DFT results

compound  symmetry  case  theory  remark  surface energy [J m-2]
InSc2N  P6_3/mmc  (0001) facet  PBEsol  -  1.56
ZnGeTeO6  P4_2nm  (111) facet  r2SCAN  may be polar  1.32
SnLi2SiS4  I-42m  (100) facet  r2SCAN  -  0.42
ScGe2  Cmcm  (151) facet  r2SCAN+rVV10  -  1.34
GaCa2SbO6  R-3  (01-15) facet  r2SCAN  may be polar  1.37
Fe3Ba3N5  P-1  (11-1) facet  r2SCAN  -  0.65
BeZr3P2  Pnma  (100) facet  r2SCAN+rVV10  -  2.12
Ca3AsN  Pm-3m  (310) facet  r2SCAN  -  1.05
Ba6ZrS8  Fm-3m  (311) surface  r2SCAN+rVV10  -  0.71
Sn2Cd2SbP3  C2  (110) facet  r2SCAN+rVV10  -  0.79
BeHf3N  Cmcm  (130) facet  r2SCAN  -  2.08
Y17Bi6ScO36  P1  (010) surface  r2SCAN  -  0.99
Ba5B3O9Cl  C222_1  (001) facet  r2SCAN  -  0.70
monoclinic TaRbO3  -  (110) facet  r2SCAN  -  0.54
WSrN3  P2_1/c  (010) facet  r2SCAN  -  1.02
Y2Ge3O9  P6_3/mcm  (11-21) facet  r2SCAN  -  0.79
AlLa2Sb4  P-4m2  (102) facet  r2SCAN+rVV10  -  0.84
BaTe2F10  C2/c  (20-1) facet  r2SCAN+rVV10  -  0.31
RbSb2Se4  P-1  (110) facet  r2SCAN+rVV10  -  0.31
MnSbS3  C2/m  (001) facet  r2SCAN+rVV10  -  0.16
Pt3TmSi2  Imma  (101) facet  r2SCAN  perhaps lowered by a distortion  0.98
WMgSr2O6  C2/m  (110) facet  r2SCAN  -  1.35
Cd2Hg  I4/mmm  (211) facet  r2SCAN+rVV10  -  0.71
CdYCsSe3  Cmcm  (011) facet  r2SCAN+rVV10  -  0.49
Hf4AgN3  R-3m  (01-18) facet  r2SCAN  -  1.66
Be3Pd  I4/mmm  (213) facet  r2SCAN  -  2.01
Ga(NO2)(NO3)4  I-4  (310) surface  r2SCAN+rVV10  perhaps lowered by a distortion  0.26
Hg2SeS  P3m1  (11-20) facet  r2SCAN+rVV10  -  0.25
CoTiSi  Pnma  (101) facet  r2SCAN  -  2.28
Tl2Pd  I4/mcm  (332) facet  r2SCAN  -  0.54
MnCrO3(SeO3)  P21  (001) surface  r2SCAN+U+rVV10  -  0.22
Na2SbBr5  C2  (31-1) surface  r2SCAN+rVV10  -  0.20